α-cristobalite SiO2(101) with 4.9 single silanols per nm², C atom (in C13H17HfO; bonded to H, 2 C and Hf; one of 8 alike) of the adsorbed product of the step O-H* + Hf(MeCp)2Me(OMe) → O-Hf(MeCp)2(OMe)* + CH4, coverage 0.61 per nm²; PBEsol ΔSCF on r2SCAN+rVV10 geometries (remark: not checked against measurements; the product may have lower forms); core-level C 1s binding-energy shift (relative to C bonded to H, 2 C and Hf in gaseous Hf(MeCp)2Me(OMe), a mean over 4 such atoms): 0.30 eV
amorphous HfO2 surface with OH at an areal density of 6.7 nm⁻², C atom (in C6H18N3Zr; bonded to 3 H and N; one of 6 alike) of the adsorbed product of the step O-H* + Zr(NMe2)4 → O-Zr(NMe2)3* + HNMe2, coverage 0.84 per nm²; HSE06 ΔSCF on r2SCAN+rVV10 geometries (remark: not checked against measurements; one small patch, and a learned potential made the glass; the product may have lower forms); C 1s chemical shift relative to C bonded to 3 H and N in gaseous tetrakis(dimethylamido)zirconium, averaged over 8 such atoms: -1.25 eV
hydroxylated α-Al2O3(0001) termination with 15.3 μ-OH/nm², C atom (in a molecule with no bond to the surface; bonded to 3 H and N; one of 6 alike) of intact adsorbed SiH(NMe2)3, coverage 0.73 per nm²; HSE06 ΔSCF on r2SCAN+rVV10 geometries (remark: not checked against measurements); ΔBE(C 1s) vs. C bonded to 3 H and N in SiH(NMe2)3(g): -1.39 eV